{"formula": "surface reaction CH₃CHCH₂_ads → CH₃CHCH_ads + H_ads on RuAl(110), Al/Ru termination", "xc": "RPBE//rev-vdW-DF2", "remark": "not checked against measurements", "reaction energy with each species adsorbed separately [eV]": -0.19}
{"formula": "I transfer from adsorbed SiBr₃I to the Si/Ti-terminated C54-TiSi₂(131) surface (unit cell with a < b < c) to give SiBr₃* and I*", "xc": "rev-vdW-DF2", "remark": "not checked against measurements; an adsorbate has partly split", "reaction energy with each species adsorbed separately [eV]": -1.40}
{"formula": "the reaction cyclo[C(CH2)CHCCHCH]* → cyclo[C(CH2)CCCHCH]* + H* on Al-terminated D023-ZrAl3(110)", "xc": "RPBE//rev-vdW-DF2", "remark": "not checked against measurements", "reaction energy with each species adsorbed separately [eV]": -0.08}
{"formula": "Rh(CH₃)(PF₃)₂(ads) → Rh(PF₃)₂(ads) + CH₃(ads) on Rh(100)", "xc": "optB88-vdW//rev-vdW-DF2", "remark": "this method puts whole depositions too far uphill; a bond is so stretched that an adsorbate may be little more than its pieces; a ligand is bound by another atom than usual", "reaction energy with each species adsorbed separately [eV]": -0.03}
{"formula": "germanium (100)-(2×1) with a single hydrogen on each dimer atom", "case": "etch step (*Ge)GeF3 + F(g) → *Ge• + GeF4(g) (F• breaking the last Ge-Ge back bond; once the site has reacted with 2 HF), 1.28 nm² cell", "xc": "r²SCAN+rVV10", "remark": "not checked against measurements", "energy of the separated products relative to the separated reactants [eV]": -2.57}
{"formula": "otherwise H-covered Si(001)-2×1 with rebonded SB steps", "case": "reaction Cl* + H* → HCl(g) (recombinative desorption) at two neighbouring rebonded atoms at a step's foot (Si-Cl and Ge-H), 4.73 nm² cell", "xc": "RPBE//r²SCAN+rVV10", "remark": "not checked against measurements", "E_rxn to fully separated products [eV]": 2.39}
{"formula": "bare cubic TaN(100), distorted", "case": "etch step ClF3(g) → Cl (on 1 Ta) + 3 F (each on 1 Ta) (ClF3 breaking its Cl-F bond), 1.54 nm² cell", "xc": "RPBE//r²SCAN+rVV10", "remark": "not checked against measurements; its electronic state is in doubt; the ideal slab's distortion is peculiar to this cell", "product energy with respect to the separated reactants [eV]": -13.20}
{"formula": "reaction Ni(tmeda)(C2H5)Cl* → Ni(tmeda)(C2H4)Cl* + H* on Al-terminated Ni2Al3(10-11)", "case": "tmeda: tetramethylethylenediamine", "xc": "r²SCAN+rVV10//rev-vdW-DF2", "remark": "this method puts whole depositions too far uphill; a bond is so stretched that an adsorbate may be little more than its pieces; a pose with a barely broken bond is lower", "reaction energy with each species adsorbed separately [eV]": 0.27}
{"formula": "reaction MoBr* + H* → Mo* + HBr* on Si-terminated hexagonal MoSi2(10-11)", "xc": "rev-vdW-DF2", "remark": "this method puts whole depositions too far uphill", "reaction energy with each species adsorbed separately [eV]": 2.32}
{"formula": "the reaction AlH(CH3)2* → AlH(CH3)* + CH3* on Al/Ni-terminated NiAl(110) precovered with 3.0 Me-amd per nm²", "case": "1.64 nm² cell, Me-amd: N,N'-dimethylacetamidinate", "xc": "optB88-vdW//rev-vdW-DF2", "remark": "this method puts whole depositions too far uphill", "reaction energy with each species adsorbed separately [eV]": -0.32}
{"formula": "GaN(0001), with OH on three in four of the top Ga atoms and H2O on the rest", "case": "etch step *Ga + *OH + HBr(g) → *Ga-Br + H2O(g) (HBr turning OH into H2O), 1.05 nm² cell", "xc": "RPBE//r²SCAN+rVV10", "remark": "not checked against measurements; the polar slab has an unscreened field; the surface is metastable, as it has a lower form", "overall reaction energy at the most favorable site found, separated reactants to separated products [eV]": -0.44}
{"formula": "Co(0001) with 1.2 F per nm² on its terrace", "case": "etch step *CoF + *F → CoF2(g) (the Co is an adatom, and takes F from the terrace), 0.84 nm² cell", "xc": "RPBE//r²SCAN+rVV10", "remark": "not checked against measurements; the initial surface has a lower form; the product is barely a minimum", "reaction energy with the adsorbed products as the final state [eV]": 0.37}